Computed values

We ran r2SCAN meta-GGA on Y2Ga2S [C2/m] and found that its length of lattice vector a is 7.044 Å, its unit-cell edge length b is 4.064 Å, its cell parameter along the c axis is 7.744 Å, its theoretical density is 5.494 g/cm³, its nearest-neighbor distance averaged over all atoms is 2.667 Å and its average distance from S to its 6 nearest neighbors is 2.840 Å.
We ran r2SCAN meta-GGA on substitutional Si on the P site (site 1 of 2) in Al4 As1 P2 Sb1 [No. 82] (1 in 8) and found that its length of lattice vector a is 5.681 Å, its cell parameter along the c axis is 11.52 Å, its ⟨dNN⟩ (dopant site, 4-fold coordination) is 2.449 Å and its change in average atomic volume is 0.742 %.
When HfTiN (hafnium titanium nitride) [No. 156] is calculated with r2SCAN meta-GGA, the length of lattice vector a is 3.125 Å and the cell parameter along the c axis is 4.965 Å.
When MgZr2Pt [P4mm] is calculated with r2SCAN meta-GGA, the length of lattice vector a is 3.336 Å, the cell parameter along the c axis is 7.248 Å, the theoretical density is 8.275 g/cm³, the nearest-neighbor distance averaged over all atoms is 2.890 Å and the closest atom–atom distance is 2.811 Å.
We ran r2SCAN meta-GGA on substitutional Au on the Pd site in Pd2B (palladium boride) [No. 58] (1 in 16) and found that its length of lattice vector a is 4.620 Å, its unit-cell edge length b is 5.259 Å, its cell parameter along the c axis is 3.164 Å, its ⟨dNN⟩ (dopant site, 3-fold coordination) is 2.208 Å and its change in average atomic volume is 1.018 %.
When substitutional Cr on the Fe site (13-fold site) in ε-Fe5Al8 (1 in 10) is calculated with DFT (PBEsol), the length of lattice vector a is 8.740 Å, the ⟨dNN⟩ (dopant site, 13-fold coordination) is 2.679 Å and the change in average atomic volume is 0.521 %.
We ran DFT (PBEsol) on substitutional Ta on the Y site (site 2 of 3) in B-type yttrium sesquioxide (1 in 18) and found that its length of lattice vector a is 13.79 Å, its unit-cell edge length b is 3.448 Å, its cell parameter along the c axis is 8.546 Å, its ⟨dNN⟩ (dopant site, 7-fold coordination) is 2.264 Å and its change in average atomic volume is -0.986 %.
We ran r2SCAN meta-GGA on Sc substituting for Pb in rock-salt PbTe [Fm-3m] (1 in 16) and found that its length of lattice vector a is 6.507 Å, its ⟨dNN⟩ (dopant site, 6-fold coordination) is 3.033 Å and its change in average atomic volume is -1.301 %.
We ran r2SCAN meta-GGA on Cd2Sn2AsSb3 [C2] and found that its length of lattice vector a is 14.20 Å, its unit-cell edge length b is 6.485 Å and its cell parameter along the c axis is 6.452 Å.
We ran r2SCAN meta-GGA on F4 O2 Rb2 Te1 [No. 87] and found that its length of lattice vector a is 5.922 Å and its cell parameter along the c axis is 9.836 Å.
We ran DFT (PBEsol) on cubic TiS2 [Fd-3m] and found that its length of lattice vector a is 9.616 Å.
When substitutional Si on the Al site (5-fold site) in CaZn2Al2 intermetallic [No. 67] (1 in 12) is calculated with r2SCAN meta-GGA, the length of lattice vector a is 5.883 Å, the unit-cell edge length b is 5.895 Å, the cell parameter along the c axis is 10.99 Å, the ⟨dNN⟩ (dopant site, 5-fold coordination) is 2.484 Å and the change in average atomic volume is -0.851 %.
We ran DFT (PBEsol) on Zr4PtZn intermetallic [No. 12] and found that its length of lattice vector a is 11.30 Å, its unit-cell edge length b is 3.311 Å, its cell parameter along the c axis is 6.521 Å, its theoretical density is 8.871 g/cm³, its nearest-neighbor distance averaged over all atoms is 2.864 Å and its conventional unit cell angle β is 106.4 deg.
When substitutional Sb on the S site (site 5 of 8) in Pt2 S8 Se2 Sn3 [No. 156] (1 in 24) is calculated with r²SCAN+D3(BJ), the length of lattice vector a is 3.675 Å, the cell parameter along the c axis is 28.02 Å, the ⟨dNN⟩ (dopant site, 3-fold coordination) is 2.596 Å and the change in average atomic volume is 0.074 %.
When substitutional W on the Cu site in Cu2 Ge1 O4 [No. 70] (1 in 8) is calculated with r2SCAN meta-GGA, the length of lattice vector a is 8.334 Å, the unit-cell edge length b is 7.861 Å, the cell parameter along the c axis is 9.299 Å, the ⟨dNN⟩ (dopant site, 4-fold coordination) is 1.965 Å and the change in average atomic volume is -0.068 %.
We ran DFT (PBEsol) on Ca substituting for Au in Au [Fm-3m] (1.85% Ca) and found that its length of lattice vector a is 4.092 Å, its ⟨dNN⟩ (dopant site, 12-fold coordination) is 2.929 Å and its change in average atomic volume is 0.732 %.
We ran r2SCAN meta-GGA on Al1 As3 In5 Sb3 [No. 6] and found that its length of lattice vector a is 7.682 Å, its unit-cell edge length b is 4.421 Å and its cell parameter along the c axis is 10.85 Å.
When Pt2 Se3 Te1 [No. 6] is calculated with r²SCAN+D3(BJ), the length of lattice vector a is 5.177 Å, the unit-cell edge length b is 3.817 Å and the cell parameter along the c axis is 6.606 Å.
When InAu2SbBi2 [Cm] is calculated with DFT (PBEsol), the length of lattice vector a is 8.248 Å, the unit-cell edge length b is 4.736 Å, the cell parameter along the c axis is 8.542 Å, the theoretical density is 11.01 g/cm³, the nearest-neighbor distance averaged over all atoms is 2.897 Å and the average distance from In to its 4 nearest neighbors is 2.860 Å.
We ran HSE06 hybrid DFT on substitutional Fe on the Zn site in zinc aluminum telluride [No. 82] (1 in 5) and found that its length of lattice vector a is 6.052 Å, its cell parameter along the c axis is 11.85 Å, its ⟨dNN⟩ (dopant site, 4-fold coordination) is 2.689 Å and its change in average atomic volume is 0.324 %.
When barium fluorotitanate [No. 166] is calculated with HSE06 hybrid DFT, the length of lattice vector a is 7.452 Å, the cell parameter along the c axis is 7.285 Å, the theoretical density is 4.254 g/cm³, the nearest-neighbor distance averaged over all atoms is 1.984 Å and the closest atom–atom distance is 1.865 Å. As measured, it has a = 7.368, c = 7.252 Å (BaSiF6 type).
When Cr substituting for Mo in La2MoO6 [P21/c] (1 in 4) is calculated with r2SCAN meta-GGA, the length of lattice vector a is 5.510 Å, the unit-cell edge length b is 6.266 Å, the cell parameter along the c axis is 9.050 Å, the ⟨dNN⟩ (dopant site, 6-fold coordination) is 1.830 Å and the change in average atomic volume is -2.189 %.
We ran r2SCAN meta-GGA on V4Pt5Au intermetallic [No. 123] and found that its length of lattice vector a is 2.712 Å, its cell parameter along the c axis is 19.71 Å, its theoretical density is 15.76 g/cm³, its nearest-neighbor distance averaged over all atoms is 2.678 Å and its closest atom–atom distance is 2.626 Å.
When Pd substituting for Ir in UIr2Ge2 [I4/mmm] (1 in 10) is calculated with DFT (PBEsol) (remark: not the ground state), the length of lattice vector a is 4.056 Å, the cell parameter along the c axis is 10.38 Å, the ⟨dNN⟩ (dopant site, 4-fold coordination) is 2.459 Å and the change in average atomic volume is 0.117 %.